a-InGaZnO4 (cooling rate 270 K/ps), H atom (neighbours Zn at 1.65 Å (which has 3 O), Ga at 1.80 Å (4 O); nearest O at 2.48 and 2.53 Å) at an O vacancy holding one H (charge +1; as H on metal; the missing O was bonded to 1 In and 2 Zn; nearest metals Zn at 1.8 Å, In at 2.2 Å, Zn at 2.3 Å, In at 2.8 Å and Ga at 3.1 Å) by DFT-r2SCAN (remark: such values missed their lab check, which had only other elements; a learned potential made the glass; includes a lasting rearrangement of the glass) => C_Q (e²qQ/h) of ²H 0.069 MHz, ηQ 0.16
amorphous In-Ga-Zn oxide (In:Ga:Zn = 4:2:3), H atom (of a hydroxyl; nearest O at 1.008 and 1.60 Å; its O has Ga at 2.11 Å (which has 6 O), In at 2.18 Å (6 O), In at 2.51 Å (6 O)) at interstitial H (charge +1; as a hydroxyl; nearest metals Ga at 2.5 Å, In at 2.5 Å, In at 2.6 Å, Ga at 2.7 Å and In at 2.8 Å) by LAK on r²SCAN geometries (remark: such values missed their lab check, which had only other elements; a learned potential made the glass) => C_Q (e²qQ/h) of ²H 0.170 MHz, ηQ 0.08
amorphous mixed oxide of indium, gallium and zinc in the atomic proportions 2:1:1, H atom (of a hydroxyl; nearest O at 0.969 and 2.46 Å; its O has Zn at 1.99 Å (which has 4 O), In at 2.23 Å (6 O), In at 2.35 Å (7 O)) at interstitial H (charge -1; as a hydroxyl; nearest metals Zn at 2.3 Å, In at 2.6 Å, In at 2.7 Å, In at 3.0 Å and In at 3.0 Å) by LAK on r²SCAN geometries (remark: such values missed their lab check, which had only other elements; a learned potential made the glass; it may ionize in a larger cell; metals trap two of the electrons, and in HSE06 such forms are almost never as stable as charge +1) => C_Q (e²qQ/h) of ²H 0.293 MHz, ηQ 0.04
amorphous mixed oxide of indium, gallium and zinc in the atomic proportions 10:1:1, H atom (of a hydroxyl; nearest O at 0.970 and 1.91 Å; its O has In at 2.08 Å (which has 5 O), In at 2.13 Å (6 O)) at interstitial H (charge +1; as a hydroxyl; nearest metals In at 2.5 Å, In at 2.7 Å, Ga at 2.7 Å, In at 2.8 Å and In at 2.9 Å) by DFT-r2SCAN (remark: such values missed their lab check, which had only other elements; a learned potential made the glass; includes a lasting rearrangement of the glass) => C_Q (e²qQ/h) of ²H 0.280 MHz, ηQ 0.01
amorphous InGaO_x (In/Ga = 1/1), H atom (neighbours Ga at 1.59 Å (which has 4 O), In at 2.01 Å (5 O); nearest O at 2.37 and 2.54 Å) at an O vacancy holding one H (charge -1; as H on metal; the missing O was bonded to 3 In and 1 Ga; nearest metals Ga at 1.7 Å, In at 1.8 Å, In at 2.5 Å, Ga at 3.6 Å and Ga at 3.7 Å) by HSE06 on r²SCAN geometries (remark: such values missed their lab check, which had only other elements; a learned potential made the glass; metals trap two of the electrons, and in HSE06 such forms are almost never as stable as charge +1) => C_Q (e²qQ/h) of ²H 0.076 MHz, ηQ 0.16